Calculated properties

[TPSS] VO2 [#63]: calculated electronic band gap = 0.00 eV [observed: VO2 (P21/c): band gap = 0.6 eV]
[SevenNet-0 (machine-learned potential)] NiAs-type CoSb, (11-20)-oriented surface, thickness t = 3.8 Å: surface energy per unit area = 0.91 J m-2
[r2SCAN] MgCu2Zn4 [#139], neutral point defect V_Cu, periodic cell with 28 atoms: N(E) within ~0.4 eV of EF = 0.294 states/eV per atom
[PBEsol] SrCo5P2 [#71]: vt (polycrystal) = 3.563 km s⁻¹, elastic Debye temperature θD = 505.4 K
[r2SCAN] Ni3Sn7 [#229], neutral point defect Sn_Ni, Sn-rich limit, 40-atom supercell: formation energy = 1.74 eV
[r2SCAN] ordered Ba0.5Ca0.5Pd5 [#47]: N(E) within ~0.4 eV of EF = 0.823 states/eV per atom
[HSE03] Fe3Sn, (10-10) slab, around 9 angstroms thick, outermost tin swapped out for germanium: work function Φ = 4.51 eV
[HSE06] InSn5, (010) slab, ~14 Å thick ({110} of the parent tetragonal lattice): work function Φ = 4.05 eV
[HSE06] K2CuCoH6, (11-20) slab, ~11 Å thick, indexed on the ordered crystal's axes: calculated electronic band gap = 2.22 eV
[OFR2] VMoMnFeAl [#160]: N(E) within ~0.2 eV of EF = 0.528 states/eV per atom
[r2SCAN] ordered Mg0.75Cd0.25Se [#215], neutral point defect Cd_Mg, periodic cell with 32 atoms: average nearest-neighbor outward relaxation at the defect site = 0.073 Å, greatest distance moved by any host atom = 0.073 Å
[PBEsol+DMFT] La2MnZnN [#123], neutral point defect V_N, periodic cell with 30 atoms: maximum PM-phase persistent d-shell moment = 3.784 Bohr magnetons, max. instantaneous d moment = 3.901 Bohr magnetons